Computed values

Q: What does r²SCAN give for a (101)-oriented surface of ZnAl<sub>2</sub>Te<sub>4</sub> (zinc aluminum telluride) in P-42c?
A: The surface energy is 0.36 J/m².

Q: What does PBEsol give for CuLiAs in F-43m?
A: The volume is 14.8 Å³ per atom.

Task: estimate the r²SCAN result for a (100)-oriented surface of Cr<sub>2</sub>Ga<sub>3</sub>Y<sub>3</sub>O<sub>12</sub> in Ia-3d.
Answer: surface energy 1.75 J/m²

Task: estimate the r2SCAN+U+rVV10 result for Fe<sub>6</sub>CO<sub>2</sub>F<sub>18</sub> in P-3m1.
Answer: calculated least direct gap 3.22 eV

Q: What does rev-vdW-DF2 give for Na<sub>2</sub>N in P4/nmm?
A: The density is 1.37 g/cm³ and the states at Fermi level is 0.424 per eV per atom.

Q: What does HSE06 give for Zn<sub>2</sub>CuCa<sub>2</sub>P<sub>3</sub> in P6<sub>3</sub>/mmc (wavelength: 248)?
A: The refractive index at 248 nm on HSE06's bands is 2.45 and the birefringence at 248 nm on HSE06's bands is 0.427.

Task: estimate the r2SCAN+rVV10 result for K4(O2)Br2 in I4/mmm.
Answer: volume 27.5 Å³ per atom

Task: estimate the r²SCAN result for hexagonal yttrium indium oxide in P6<sub>3</sub>cm.
Answer: lattice thermal conductivity along a at 300 K by the Boltzmann equation in r2SCAN 12.12 W/(m K), lattice thermal conductivity along b at 300 K by the Boltzmann equation in r2SCAN 12.12 W/(m K), lattice thermal conductivity along c at 300 K by the Boltzmann equation in r2SCAN 13.32 W/(m K), free path beyond which half of the heat is carried at 300 K by the Boltzmann equation in r2SCAN 104.9 nm, mean lattice thermal conductivity with one isotope of each element at 300 K by the Boltzmann equation in r2SCAN 12.63 W/(m K) and share of the heat-carrying phonons' scattering that is by four-phonon collisions at 300 K by the Boltzmann equation in r2SCAN 3.0 %

Q: What does HSE06 give for In<sub>5</sub>ScS<sub>9</sub> in P6<sub>3</sub>cm (carriers: electrons)?
A: The electron mass in HSE06, in the lightest direction is 0.38 mₑ, the electron mass in HSE06, in the heaviest direction is 2.21 mₑ, the assured density-of-states mass of the electrons in HSE06 is 1.62 mₑ, the complexity factor of the electrons in HSE06 is 5.4, the assured complexity factor of the electrons in HSE06 is 5.4 and the least vertical distance from the electrons' band to the next, near its edge, in HSE06 is 0.00 eV.

Task: estimate the r²SCAN result for GaZnCu<sub>2</sub>Ni in I4mm.
Answer: magnetic moment 0.00 μB per atom

Task: estimate the r²SCAN result for SrGeO<sub>3</sub> (strontium germanate) in Pm-3m.
Answer: magnetic moment 0.00 μB per atom

Task: estimate the r2SCANh result for PtTiSi in F-43m.
Answer: calculated band gap 1.66 eV

Task: estimate the r2SCAN+rVV10 result for BiMnSbO6 in P312.
Answer: shear modulus 73 GPa and Young's modulus 189 GPa

Task: estimate the a fit to the RPA's screening (on r2SCAN's bands) result for BeCu<sub>2</sub>SiSe<sub>4</sub> in I-42m.
Answer: inverse range of the screening 1.26 Å⁻¹

Task: estimate the PBEsol result for TiZr<sub>5</sub>Sc<sub>3</sub> in P-62m.
Answer: shear modulus 51 GPa and Young's modulus 128 GPa

Q: What does r²SCAN give for Tc<sub>2</sub>Mo<sub>3</sub>Si<sub>3</sub> in Fmmm?
A: The density is 8.51 g/cm³, the energy above competing phases is 27 meV/atom, the cohesive energy is 5.83 eV/atom and the states at Fermi level is 0.74 per eV per atom.

Q: What does HSE06+D3 give for Bi<sub>2</sub>Te<sub>2</sub>Se in R-3m?
A: The volume is 30.5 Å³ per atom.

Q: What does r2SCAN+rVV10 give for In<sub>6</sub>Cs<sub>3</sub>Sb<sub>2</sub>As<sub>4</sub> in Immm?
A: The shear modulus is 12 GPa and the Young's modulus is 31 GPa.

Q: What does HSE06 give for Hf<sub>2</sub>ON<sub>2</sub> in P-3c1?
A: The volume is 12.6 Å³ per atom.

Task: estimate the r²SCAN result for a (103)-oriented surface of NiLaSi in I4<sub>1</sub>md (non-spin-polarized).
Answer: surface energy 1.30 J/m²

Q: What does r²SCAN give for HfAlBO<sub>5</sub> in C2/c?
A: The density is 6.91 g/cm³, the energy above competing phases is 95 meV/atom and the cohesive energy is 6.97 eV/atom.

Task: estimate the r²SCAN result for Zr<sub>3</sub>ScC<sub>4</sub> in Pm-3m.
Answer: root-mean-square Fermi velocity 6.67 10⁵ m/s, plasma frequency along a 4.92 eV, plasma frequency along b 4.92 eV and plasma frequency along c 4.92 eV

Q: What does r2SCAN+rVV10 give for Zn6As2Se3 in I-4m2?
A: The volume is 21.2 Å³ per atom.

Q: What does r2SCAN+U give for RhVO<sub>4</sub> (rhodium vanadate) in P4<sub>3</sub>?
A: The bulk modulus is 154 GPa.